First-principles data

Ta8Nb5 (space group P-1), (100) surface, 10.5 Å film
functional: r²SCAN
average DOS within approximately ±0.2 eV of the Fermi level: 1.121 states/eV per atom

La2Pd2Sn (space group P4/mbm), (100) surface, 15.6 Å film
functional: r2SCAN+SOC
average DOS within approximately ±0.2 eV of the Fermi level: 0.555 states/eV per atom